Calculated properties

1. lanthanum yttrium indium sulfide La<sub>3</sub>YIn<sub>4</sub>S<sub>12</sub> (Pm, #6): rSCAN (remark: doubtful: it includes the strain energy of another functional's geometry) formation energy per atom -1.61 eV atom⁻¹
2. lanthanum lutetium sulfide LaLuS<sub>2</sub> (R-3m, #166): PBEsol+SOC electronic density of states near the Fermi level (within about 0.2 eV) 0.453 states/eV per atom, average v<sub>F</sub> 6.117 10⁵ m/s
3. rubidium tin indium fluoride RbSnInF<sub>6</sub> (P1, #1): r2SCAN (remark: doubtful) atomic volume 17.4 Å3/atom
4. cadmium mercury selenide CdHg<sub>4</sub>Se<sub>5</sub> (I-4, #82): N12 lowest Γ-point phonon frequency excluding acoustic modes (imaginary reported as negative) 25.50 cm-1
5. Mg<sub>2</sub>Au<sub>2</sub>Al intermetallic (C2/m, #12): OFR2 electronic density of states near the Fermi level (within about 0.4 eV) 0.289 states/eV per atom
6. ScBr<sub>2</sub>Cl (P1, #1): r2SCAN+D3(BJ) formation energy per atom -2.29 eV atom⁻¹
7. Ga3AlN3As (Pm), +2.4% biaxial strain in the (001) plane: vdW-DF-cx electronic density of states near the Fermi level (within about 0.2 eV) 0.043 states/eV per atom
8. Li<sub>2</sub>ScO<sub>6</sub>Cl (R-3, #148): MACE-MPA-0 (machine-learned potential) compression modulus 114 GPa
9. Nb<sub>2</sub>Se<sub>3</sub>Te (P-6m2, #187): rVV10 lowest Γ-point phonon frequency excluding acoustic modes (imaginary reported as negative) 11.20 cm-1
10. BeZnSTe (R3m), +1.6% uniaxial strain along [0001], other dimensions held: r2SCAN computed bandgap 1.26 eV
11. Cd<sub>6</sub>SeS<sub>5</sub> (P-62m, #189): LDA (remark: without LO-TO splitting) highest Γ-point phonon frequency 266 cm-1
12. HgAs<sub>2</sub>S<sub>4</sub> (C2/m, #12): r2SCAN formation energy per atom -0.14 eV atom⁻¹
13. Ti<sub>3</sub>Se<sub>4</sub>Te<sub>2</sub> (P3m1, #156): HSE06+D3(BJ) computed bandgap 0.00 eV
14. zirconium molybdenum silicide ZrMoSi<sub>2</sub> (P2<sub>1</sub>/m, #11), fixed ZrTiSi<sub>2</sub> cell: r2SCAN computed bandgap 0.00 eV
15. WPtAgAl intermetallic (F-43m, #216): r2SCAN electronic density of states near the Fermi level (within about 0.2 eV) 1.105 states/eV per atom, average v<sub>F</sub> 2.070 10⁵ m/s
16. HfTiGe<sub>2</sub>O<sub>8</sub> (I-4, #82), under an applied pressure of 8 GPa: PBEsol+DMFT long-time d-shell moment in the paramagnet (maximum over sites) 0.047 μB, largest instantaneous d-shell magnetic moment 1.153 μB